r²SCAN with hybrid band edges predicts that a-B0.6Hf0.4O1.7/GaN (remark: a learned potential made the glass) has a hole barrier of 1.706 eV.
r²SCAN+rVV10 gives a film of Ni (001) on LaScO3 (100) (orthorhombic perovskite type) a spacing of 1.55 Å.
DFT-r2SCAN gives Cu on a GaP (110) substrate an interface energy of 1.10 J/m².
dielectric-dependent PBE0 predicts that a-Al0.6Mg0.4O1.3/SiGe (remark: a learned potential made the glass; this method failed its lab check) has a calculated insulator gap of 6.853 eV.
r²SCAN with HSE06 band edges predicts that HfNi2Si2 on a GaN (000-1) substrate (remark: this method failed its lab check) has an electron barrier of 0.16 eV and a hole barrier of 2.99 eV.
r²SCAN+rVV10 predicts that the CoAl2O4 (110) [Fd-3m]/Ba3V2O8 (01-12) [R-3m] interface has a work of separation of 1.68 J/m², a shortest distance across of 1.88 Å and an interface dipole of 2.50 eV.
r²SCAN with HSE06 band edges predicts that RuAl on a CdSe (0001) substrate (remark: this method failed a lab check: a barrier's change between two contacts on one III–V crystal; this method failed a lab check: a barrier's change between two nitrides or other such compounds on Si or Ge) has an electron barrier of -0.52 eV and a hole barrier of 1.94 eV.
DFT-r2SCAN gives the crystalline PdTi–a-HfO2 interface, interfacial oxygen 2 nm⁻² (remark: a learned potential made the glass; this method failed its lab check) an effective work function of 3.962 eV.